Calculated properties

Crystal  Space group  Functional  Shortest La–Rh bond length [Å]  Shortest Au–Au bond length [Å]  Shortest La–Au bond length [Å]  Shortest Rh–Au bond length [Å]
intermetallic La4RhAu3  Pmm2  r2SCAN  2.64  3.06  3.06  3.13